Computed values

Al2 Ta5 Ti1 (space group #115) (at the lattice parameters of TiMo5Al2) was studied in DFT (PBEsol), where its DOS within ~0.2 eV of E_F equals 1.203 states/eV per atom.
Within TM, Mo1 O6 V2 (space group #162) is found to have a DOS within ~0.2 eV of E_F of 0.293 states/eV per atom, an electron spin polarization in an energy window around E_F of 94.73 % and a maximum site-projected spin moment of 1.389 μ_B.